{"compound": "CoCu", "space_group": "Cmmm", "method": "DFT (PBEsol)", "unit cell dimension a [angstrom]": 2.601, "unit-cell parameter b [angstrom]": 4.033, "cell parameter along the c axis [angstrom]": 4.173, "D_calc [g/cm^3]": 9.294, "average nearest-neighbor distance ⟨dNN⟩ [angstrom]": 2.399, "shortest center-to-vertex distance in the Cu coordination polyhedron [angstrom]": 2.399}